{"formula": "gaseous Ga(NMe2)3", "case": "name: tris(dimethylamido)gallium", "xc": "G0W0@ωB97X-D3(BJ)//ωB97X-D3(BJ)", "remark": "not checked against measurements", "electron binding energy of occupied level 8, numbered downward from the highest with degenerate levels taken together [eV]": 15.2, "electron binding energy of occupied level 9, numbered downward from the highest with degenerate levels taken together [eV]": 15.7, "electron binding energy of occupied level 10, numbered downward from the highest with degenerate levels taken together [eV]": 16.7, "electron binding energy of occupied level 11, numbered downward from the highest with degenerate levels taken together [eV]": 19.7, "electron binding energy of occupied level 12, numbered downward from the highest with degenerate levels taken together [eV]": 20.2, "electron binding energy of occupied level 13, numbered downward from the highest with degenerate levels taken together [eV]": 22.5}
{"formula": "gaseous GaMe2(NEtMe)", "case": "name: (ethylmethylamido)dimethylgallium", "xc": "G0W0@ωB97X-D3(BJ)//ωB97X-D3(BJ)", "remark": "not checked against measurements", "electron binding energy of occupied level 8, numbered downward from the highest with degenerate levels taken together [eV]": 14.1, "electron binding energy of occupied level 9, numbered downward from the highest with degenerate levels taken together [eV]": 14.6, "electron binding energy of occupied level 10, numbered downward from the highest with degenerate levels taken together [eV]": 15.4, "electron binding energy of occupied level 11, numbered downward from the highest with degenerate levels taken together [eV]": 16.2, "electron binding energy of occupied level 12, numbered downward from the highest with degenerate levels taken together [eV]": 19.1, "electron binding energy of occupied level 13, numbered downward from the highest with degenerate levels taken together [eV]": 21.6}
{"formula": "gaseous AlMe2(StBu)", "case": "name: (tert-butanethiolato)dimethylaluminium", "xc": "G0W0@ωB97X-D3(BJ)//ωB97X-D3(BJ)", "remark": "not checked against measurements", "electron binding energy of occupied level 8, numbered downward from the highest with degenerate levels taken together [eV]": 13.7, "electron binding energy of occupied level 9, numbered downward from the highest with degenerate levels taken together [eV]": 14.1, "electron binding energy of occupied level 10, numbered downward from the highest with degenerate levels taken together [eV]": 15.3, "electron binding energy of occupied level 11, numbered downward from the highest with degenerate levels taken together [eV]": 15.6, "electron binding energy of occupied level 12, numbered downward from the highest with degenerate levels taken together [eV]": 17.8, "electron binding energy of occupied level 13, numbered downward from the highest with degenerate levels taken together [eV]": 21.6}